Simulation summary

r²SCAN gives monoclinic Cs<sub>2</sub>AuCuSe<sub>2</sub> (C2/m) (remark: doubtful) a m<sub>h</sub>* (harmonic average over directions) of 0.462 m_0.